First-principles data

At the GGA-PBEsol level, the CaScPt2Al(100) surface (space group I-4m2) (10.4 Å thin film) shows a computed band gap of 0.0 eV.
According to HSE, Pd3In (space group Pm-3m) has a computed band gap of 0.0 eV.
At the HSE level, the Rb4OBr2(100) surface (space group I4/mmm) (13.5 Å thin film) shows a computed band gap of 1.6 eV.
At the HSE level, the (10-10) surface of Nb2IrAl3 (space group P63/mmc) (13.4 Å film) shows a computed band gap of 0.0 eV.
According to HSE, the double perovskite Sr2InReO6(010) surface (11.5 Å thin film) has a computed band gap of 1.5 eV.
At the r2SCAN+rVV10 level, ordered ScZr1.5Ti0.5NbC4 (space group C2/m) shows a computed band gap of 0.0 eV.
According to HSE12s, a (100) film of SrRhZn (about 9 Å thick (on the ordered crystal's own axes)) has a computed band gap of 0.0 eV.
According to HSE, a (010) film of SrNiF4 (about 7 Å thick (on the ordered crystal's own axes), with H for the outermost F) has a computed band gap of 3.9 eV.
At the GGA-PBEsol level, LaRhSn2 (space group P21/m) shows a computed band gap of 0.0 eV.
According to HSE, the Mg2B(010) surface (space group C2/m) (9.4 Å thin film) has a computed band gap of 0.0 eV.
At the HISS level, a (10-10) film of CsMo3Te3 (about 9 Å thick) shows a computed band gap of 0.0 eV.
At the r2SCAN+D3(BJ)+SOC level, a 2D sheet of MgI2 (space group P3m1) (4L) shows a computed band gap of 3.8 eV.
According to GGA-PBEsol, Zr5S2 (space group C2/c) has a computed band gap of 0.0 eV.
At the HSE level, the ordered Cd0.2Hg0.8S0.4Se0.6(100) surface (space group Imm2) (8.5 Å thin film) shows a computed band gap of 1.5 eV.
According to AM05, the NiCu8(001) surface (space group I4/mmm) (5.3 Å thin film) has a computed band gap of 0.0 eV.
According to LDA (VWN), ordered Sr1.5Ca0.5SCl2 (space group Pm) has a computed band gap of 3.5 eV.
According to HSE, the (100) surface of AuAg4In (space group Cmmm) (8.2 Å film) has a computed band gap of 0.0 eV.
According to HSE, the (10-10) surface of CaScSe2 (space group R-3m) (3.4 Å film) has a computed band gap of 0.0 eV.
At the HSE level, the (110) surface of Co3Pt4Cu (space group P4/mmm) (3.8 Å film) shows a computed band gap of 0.0 eV.
At the HISS level, the Ti4Fe(100) surface (space group I4/m) (7.1 Å thin film) shows a computed band gap of 0.0 eV.
At the r²SCAN level, ordered CuCNSe0.75S0.25 (space group R3m) shows a computed band gap of 2.3 eV.
When bulk SrNi2Ge2 (ThCr2Si2 type, I4/mmm) is measured, the band gap is 0 eV (a metal, no gap). According to HSE, the SrNi2Ge2(101) surface (space group I4/mmm) (7.6 Å thin film) has a computed band gap of 0.0 eV.
According to HSE, TiPt5 (space group Cmmm) has a computed band gap of 0.0 eV.
According to r²SCAN, a (110) surface slab of MnFe3PtPd (≈8-Å-thick layer with the outermost Mn substituted by Cr, indices in the ordered crystal's lattice basis) has a computed band gap of 0.0 eV.
According to r²SCAN, the CrCo3(111) surface (space group Pm-3m) (4.0 Å thin film) (remark: doubtful) has a computed band gap of 0.0 eV.
At the HISS+SOC level, Ti3Rh3Pt3CuPd2 (space group P-1) shows a computed band gap of 0.0 eV.
According to r2SCAN+D4, the ordered In0.2Al0.8P0.8As0.2(010) surface (space group Imm2) (7.9 Å thin film) has a computed band gap of 1.1 eV.
According to SOGGA, Hg6Zn5CdSe4Te8 (space group Fmm2) has a computed band gap of 0.0 eV.
According to HSE, WPt12 (space group Im-3) has a computed band gap of 0.0 eV.
According to HSE03, LaNi2SbC (space group Cmcm) has a computed band gap of 0.0 eV.
At the HSE level, the (001) surface of Pt5Cu6Zn (space group Immm) (17.1 Å film) shows a computed band gap of 0.0 eV.
According to HISS+SOC, a sheet of GaBNP (space group C2/m) (1 layer) has a computed band gap of 2.6 eV.